First-principles data

Compound & Symmetry & Method & Result \\
\hline
Zn2MgBr6 & P-3m1, #164 & DFT-PBE & mean electron effective mass 0.34 m_e \\
La2MoSbTe2 & P-4m2, #115 & MACE-MPA-0 (machine-learned potential) & lowest optical phonon at the zone centre (negative if imaginary) 14.66 cm⁻¹ \\